Calculations on Hg4ZnSe5 (R3m) with DFT-HSE06 yield a calculated E_gap of 0.10 eV.
With HSE06 with spin-orbit coupling where it matters, at 300 K, we obtain for sulvanite-type Cu3TaTe4 a m*_DOS,h (HSE06) of 0.70 m_e.
With PBEsol+U+V (U and V by linear response), we obtain for RuNbO4 (I41md) (element: Ru) a maximum atomic moment m_max within PBEsol+U+V of 0.60 Bohr magnetons.
Calculations on ZnIn2SnP4 (zinc indium tin phosphide) (I-42m) (start: r²SCAN) with G0W0@r²SCAN yield a smallest direct quasiparticle gap from G0W0 on top of r2SCAN of 1.53 eV and a lowest direct bandgap relative to the fundamental bandgap (one-shot GW from r2SCAN) of 0.00 eV.
With DFT-r2SCAN, we obtain for the (102) facet of HfCuSi2 (hafnium copper silicide) (P4/nmm) a surface energy γ of 1.78 J/m2.
With DFT-r2SCAN, we obtain for MoBe4 intermetallic (I4/mmm) a calculated E_gap of 0.00 eV.
Calculations on Bi2Zr4O11 (bismuth zirconium oxide) (C2/c) with r²SCAN, without spin-orbit coupling, averaged at 300 K, over all directions yield an average effective mass of holes of 3.41 m_e.
With r²SCAN+rVV10, we obtain for Zr5As2Te4 (R-3m) a mass density of 6.90 g/cc, a ΔE vs. competing phases of 12 meV per atom, a crystal binding energy relative to isolated atoms of 5.33 eV/atom and an electronic DOS g(E_F) of 0.29 per eV per atom.